Computed values

- B1 Be2 (space group No. 189): PBE total magnetic moment per atom 0.00 μB per atom
- Fe5 Li2 O8 (space group No. 12): r²SCAN total magnetic moment per atom 0.27 μB per atom
- Bi2 La2 Pd1 Pt1 (space group No. 122): HSE06 total magnetic moment per atom 0.00 μB per atom
- HgTe (space group Cmce): r2SCAN+rVV10 total magnetic moment per atom 0.00 μB per atom